DFT results

Formula	Case	Method	Ti-I distance (bond that the reaction forms) [Å]	Ti-I Mayer bond order (bond that the reaction forms)
intermediate in the gas-phase ligand-exchange reaction MoO2I2 + TiCl4 → MoO2ClI + TiCl3I	on the singlet surface, new bonds made with the old ones still present	ωB97X-D3(BJ)	2.73	0.74